First-principles data

Calculations on orthorhombic MnNiF4 (manganese nickel fluoride) [Cmmm, No. 65] (biaxial ε∥ = +2.25%, (100) plane) with HSE06 yield a theoretical Eg of 4.0 eV.